According to r2SCAN, BeCdGe2As4 in I-4 (under uniaxial strain of +1% in the [001] direction) has a lowest optical phonon at the zone centre (negative if imaginary) of 71.25 cm⁻¹.
According to PBEsol, LaYPt2 in Amm2 (+1.6% (001) biaxial strain, out-of-plane dimension fixed) has a density of states within about 0.2 eV of the Fermi level of 0.660 states/eV per atom, a mean Fermi velocity of 4.809 10⁵ m/s, an energy relative to the unstrained cell of 7.834 meV/atom and a mean in-plane stress, positive in tension of 3.281 GPa.
At the LDA level, ordered Cd0.6Hg0.4S in I-4m2 shows a formation energy of -0.6 eV/atom.
At the r2SCAN level, CaCdSn in P6_3mc shows a lowest optical phonon at the zone centre (negative if imaginary) of 71.77 cm⁻¹.
At the HSE06+BSE level, Rb2CaThO4 in P2/m shows a refractive index at 589 nm with excitons of 1.964.
According to r2SCAN, Ti3Ir2PdAl3 in P-62m has a volume of 15 Å³/atom.
According to LDA, TaSi in P2_13 has a density of states within about 0.2 eV of the Fermi level of 0.340 states/eV per atom.
At the PET-OMAD-S (machine-learned potential) level, VTaSi in P4/nmm shows a lowest optical phonon at the zone centre (negative if imaginary) of 124.9 cm⁻¹.